Calculated properties

crystal; symmetry; method; bulk modulus [GPa]
Sc4TiVPd6; C2/m, #12; PET-OMat-S (machine-learned potential); 110
GaB3N4; P-43m, #215; DFT (r2SCAN); 320
Zn2BiSbO6; R-3, #148; DFT-PBEsol; 139
Hf2ZrIn; P4/mmm, #123; hybrid DFT (HSE06); 97
MoAu2Cu; P4/mmm, #123; EAM (force field); 144
PdSi2P3; Imm2, #44; DFT-PBEsol; 110
Ag2CdSnSSe3; Cm, #8; PET-OMAD-S (machine-learned potential); 53
MnPd8; I4/mmm, #139; DFT-PBEsol; 192
ScZrN; P-6m2, #187; PET-OMAD-S (machine-learned potential); 118
NaTlAg2Te2; P-3m1, #164; DFT-PBEsol; 33
MgCu2S2Se; I-4m2, #119; PET-MAD-S 1.6 (machine-learned potential); 72
Sc6TaVO2; Fm-3m, #225; SevenNet-0 (machine-learned potential); 197
Cd2HgS2Se; P1, #1; rVV10; 37
HgInAlTe4; I-4, #82; HISS+SOC; 30
ordered In0.75Ga0.25Se0.5S0.5; R3m, #160; PBEsol+D3; 39
ordered PdIn0.5Ga0.5; P4/mmm, #123; DFT-PBEsol; 143
ordered Ta4AlSi0.5Ge0.5; P422, #89; PET-OMat-S (machine-learned potential); 190
ZrNb2Al; P4/mmm, #123; PET-OMAD-S (machine-learned potential); 118
Rb2TaSBr5; I4mm, #107; PET-OMat-S+D3(BJ) (machine-learned potential); 15
Li2TlAsS4; I-42m, #121; PET-MAD-S 1.6 (machine-learned potential); 31
La6Al2O; Fm-3m, #225; HSE03; 44
BaAuNiGa; R3m, #160; MACE-MPA-0 (machine-learned potential); 51
Pb2TeSe4S2; C2, #5; DFT (LDA); 50
KLiMgTe2; I-4m2, #119; PET-MAD-S 1.6+D3(BJ) (machine-learned potential); 20